Simulation summary

1. reaction Mo(CH2CHCH2)Cp(CO)2* → MoCp(CO)2* + CH2CHCH2* on Mo(110) precovered with 11.4 O per nm², 1.75 nm² cell: optB88-vdW//rev-vdW-DF2 (remark: the same calculation in rev-vdW-DF2 missed its lab check on clean surfaces' barriers; the layer has a lower arrangement that the search missed; the layer rearranges into a higher form than its reference, and a lower one may exist) transition-state energy referenced to the vapour-phase reactant -1.10 eV
2. otherwise clean GaN(10-10), strained by +1.5% in its plane, reaction CH3* + H* → CH4(g) (recombinative desorption) at two bonded surface atoms (Ga-CH3 and N-H), 1.35 nm² cell: r2SCAN+rVV10 zero-point vibrational energy correction to the barrier height -0.15 eV, ZPE(separated products) − ZPE(initial state) -0.08 eV
3. β-Si3N4(0001) surface terminated with 6.0 NH2 and 6.0 NH per nm², band of the Mo-N stretch of N bonded to Mo and Si (mixed with the Si-N stretch of N bonded to Mo and Si; twist of NH2 bonded to two Si; one mode per cell) at the reacting site after the step N-H* + MoF6 → N-MoF5* + HF, 1.5 nm² cell: PBEsol (remark: not checked against measurements; other bonds also changed, which the equation doesn't show; the product may have lower forms; rough, from few k-points) integrated IR absorption intensity per cell, summed over both in-plane polarisations 54 km/mol
4. parallel bilayer of CdI2-type ZnBr2 on ZrS2 sliding from AbC AbC to AbC BcA stacking, sites lettered from the bottom, anions in capitals, strained to a common lattice: LDA (remark: not checked against measurements) unit-cell parameter 3.625 angstrom, change in electrostatic potential difference across the slab (vacuum above minus vacuum below) -64.1 mV, 2D ferroelectric polarization (half the magnitude of the out-of-plane dipole change per area on switching) 0.284 pC/m, barrier for layer sliding away from the AbC AbC registry 20.16 meV per unit cell, sliding barrier per area out of AbC AbC stacking 1.771 meV Å⁻², sliding barrier out of AbC BcA stacking 3.78 meV per unit cell
5. α-cristobalite SiO2(101) with 4.9 single silanols per nm², band of the umbrella of CH3 bonded to O (one mode per cell) at the reacting site after the step O-H* + Hf(MeCp)2Me(OMe) → O-Hf(MeCp)Me(OMe)* + MeCpH, 1.6 nm² cell: PBEsol (remark: such values missed their lab check in r2SCAN+rVV10; the product may have lower forms) harmonic vibrational wavenumber ν̃ 1402 cm^-1
6. bare W2N(001) crystallizing in the tetragonal β-Mo2N type, ordered monolayer of the phosphonic acid C12H27O3P (R-PO(OH)2 → RPO3H* + ½ H2, R = dodecyl), 3.64 molecules per nm², 2 per cell: optB88-vdW on rev-vdW-DF2 geometries (remark: this kind of calculation missed its lab check; such changes were mostly too negative; noisy by about 0.05 eV) work function shift ΔΦ on coating -1.93 eV
7. heavily Si-doped diamond (Fd-3m, doping concentration 2.8 × 10²¹ cm⁻³, 1.56% of C lattice sites), periodic array of neutral dopants, at the undoped r2SCAN lattice, no spin-orbit coupling: HSE06 on r2SCAN geometries (remark: not checked against measurements) scattering potential of the dopant for conduction electrons (product of cell volume and r.m.s. matrix element, wave vector change 0.88 Å⁻¹, 0.00 eV from the band edge) 29 eV Å³
8. interstitial H in amorphous In-Sb oxide (In:Sb = 5:1): DD-PBE0 (remark: a learned potential made the glass; not checked against measurements; leaves out levels buried in the valence band; some of its traps are shallow in r2SCAN, and may ionise in a larger cell) site standard deviation of the occupied KS defect level for hydroxyl plus two trapped electrons at charge -1 0.46 eV
9. bare α-Al2O3(0001), reaction SiH2Cl2 → SiH2Cl* + Cl* (dissociative adsorption), 1.37 nm² cell: transition-state theory on r2SCAN+rVV10 (remark: this method missed its lab check on barriers) log10(kf/s⁻¹) at 100 °C starting from the adsorbed pre-reaction complex 9.3, log10(kf/s⁻¹) at 200 °C starting from the adsorbed pre-reaction complex 9.9, log10(kf/s⁻¹) at 300 °C starting from the adsorbed pre-reaction complex 10.3, log10(kf/s⁻¹) at 400 °C starting from the adsorbed pre-reaction complex 10.6
10. (0001)-oriented wurtzite Al0.67Sc0.33N between shorted (110)-oriented tungsten electrodes, 8 cation planes thick, ordered alloy with zigzag chains of the rarer cation, bcc W strained to fit the film, abrupt single-domain model, with 1/3 N added for each outermost cation at its top interface, polarized away from the top interface: PBEsol with a finer k-mesh on r2SCAN+rVV10 geometries (remark: not checked against measurements; includes any change in the interface's reconstruction) energy relative to the stoichiometric interface (N2 reference at 0 K, uncorrected) -0.87 eV per N added
11. OH* decomposition to H* + O* on Si-terminated HfSi(210) (axis convention b < c < a): rev-vdW-DF2 transition-state O–H bond length for the bond being broken 1.38 angstrom, magnitude of the TS imaginary frequency with the slab atoms held fixed 1385 cm^-1, net Bader charge of the adsorbate at the transition state -1.23 e, ZPE difference between transition state and initial state -0.15 eV
12. carbon [#227], H_i–S_C, in its lowest form at each charge: r²SCAN lowest principal elastic dipole moment at charge -1 and EF = Ev (positive sign: defect expands the lattice) 14.7 eV, intermediate principal value of the elastic dipole tensor (positive = expansive) for charge state -1, Fermi level at the VBM 21.8 eV, P1 in the -1 charge state for EF = Ev (elastic dipole principal values ordered P1 ≥ P2 ≥ P3, positive for dilatation of the crystal) 62.4 eV
13. BiSbTe3 [#10], point defect Ga_Sb, an ordered alloy, with the pure elements as reservoirs: rev-vdW-DF2 with HSE06 band edges (remark: an unsure finite-size correction; a lower state may be missing; not checked against measurements) formation energy ΔEf with the Fermi level at the center of the bandgap 0.08 eV, favoured charge state with the Fermi energy at the middle of the band gap -2 e
14. niobium disilicide [#180], Pt diffusion by exchange with a vacancy, on Si's site, paired with a vacancy of Si: optB86b-vdW on r2SCAN geometries (remark: not checked against measurements) vacancy–solute binding energy, positive for attraction 0.32 eV
15. 4H-silicon carbide, V_Si–As_Si, in its lowest form at each charge: r²SCAN (remark: its two charges lie on unlike sites or axes; not checked against measurements) (-2/-3) thermodynamic transition level above the valence band edge 2.45 eV, pressure dependence of the (-2/-3) level above EV, d(ET − EV)/dP 8 meV/GPa, pressure derivative of the (-2/-3) level depth below the conduction-band minimum -6 meV/GPa
16. amorphous multicomponent oxide with In, Ga and Zn cations in a mole ratio of 1:2:1, O atom (bonded to 1 Ga and 2 Zn; 2.96 Å from the defect) at interstitial H (charge +1; as a hydroxyl; nearest metals Ga at 2.4 Å, Ga at 2.5 Å, In at 2.6 Å, Ga at 2.7 Å and In at 3.0 Å): r²SCAN (remark: such values missed their lab check; a learned potential made the glass) nuclear quadrupole coupling constant C_Q of ¹⁷O 4.52 MHz, asymmetry parameter η of the electric field gradient tensor 0.81
17. interstitial H in amorphous In-Ga-Zn oxide (In:Ga:Zn = 1:3:2), mean over sites: HSE06 + transition-state theory with r2SCAN prefactors (remark: a learned potential made the glass; not checked against measurements) common logarithm of the proton jump frequency in s⁻¹ from one O to another over the lowest barrier, charge state +1, at 100 °C 4.2
18. bare (10-10) facet of hexagonal wurtzite ZnO, O atom (in C9H21O3Ti; bonded to C and Ti) of the adsorbed product of the step Ti(OiPr)4 → Ti(OiPr)3* + OiPr*, coverage 0.75 per nm²: r2SCAN+rVV10 (remark: the product may have lower forms) bonded O–C distance 1.42 angstrom, bonded O–Ti distance 1.77 angstrom, height h above the top non-H atom of the adsorbate-free slab 2.6 angstrom
19. clean amorphous HfO2 after replacing O with 2 F at 7.5 nm⁻², recoil ejection of HfF from the surface, kick along the outward normal to the group HfF as a whole, which has 6 Hf-F bonds to the surface and whose Hf lies 1.82 Å below the highest atom, 1.19 nm² cell at 0 K: r2SCAN+rVV10 on r2SCAN geometries (remark: not checked against measurements; a learned potential made the glass) unrelaxed removal energy of neutral HfF (all atoms fixed) 23.01 eV
20. Ni_Ir at the Σ5 (310)[001] STGB of CsCl-type IrAl, most stable site, one solute atom per 0.85 nm²: r²SCAN minimum Ni-Al distance from the solute 2.44 angstrom, minimum Ni-Ir distance from the solute 2.54 angstrom, Q_Bader(Ni solute) -0.79 e, Hirshfeld magnetic moment of the nickel solute 0.00 Bohr magnetons, V_Vor(Ni solute) 13.9 Å3
21. bare Cu(111), Al atom (bonded to 9 Cu of the surface) of the adsorbed product of the step AlMe* → Al* + Me* (earlier: AlMe3 monomer dissociates at its bond to Me, then the fragment gives Me to the face), coverage 1.14 per nm²: r2SCAN ΔSCF on r2SCAN+rVV10 geometries (remark: its lab check passed, but had no case like this; its calibration, in a metal, may not carry over; the product may have lower forms) Al 2p3/2 BE (vs. EF, one-point calibration to experiment) 72.34 eV
22. CH3 adsorbed on Ru/Si-terminated CsCl-type RuSi(110) precovered with 8.2 CH3 per nm², 0.97 nm² cell: r2SCAN+rVV10//rev-vdW-DF2 (remark: the same calculation in rev-vdW-DF2 missed its lab check on clean surfaces; the surface itself rearranges; the layer rearranges into a higher form than its reference, and a lower one may exist) adsorption energy, with more negative values meaning stronger binding -0.88 eV, change in E_ads with respect to the pristine surface (positive = less strongly bound) 0.80 eV
23. low-density non-crystalline InGaZnO4 (mass density 5.53 g/cm³), O atom (neighbours Ga at 1.90 Å (which has 5 O), In at 2.06 Å (5 O), In at 2.18 Å (6 O)), defect-free, quenched sample 6, 1 eV broadening, energy scale calibrated to ZnO's measured peak: r2SCAN with a full core hole (remark: not checked against measurements; a learned potential made the glass) absolute height of the 1st of 4 peaks in the oxygen K-edge absorption spectrum 0.66 Mb, O K-edge absorption cross section at the 2nd of 4 peaks 0.87 Mb, O K-edge XAS peak height (absolute cross section, 3rd of 4 peaks) 0.80 Mb, oxygen K-edge X-ray absorption cross section at peak 4 of 4 0.38 Mb
24. sphalerite zinc telluride, point defect Ni_Zn, net spin 2 μB at charge 0 and 1 μB at charge -1: HSE06 (0/-1) thermodynamic transition level above the valence band edge 1.01 eV, (0/-1) thermodynamic transition level below the conduction band edge 1.24 eV